Computed values

in-layer Mo interstitial defect in free-standing ML 2H-MoTe₂
functional: HSE06
remark: not checked against measurements
binding energy of the free neutral atom to the sheet (positive if bound): 3.37 eV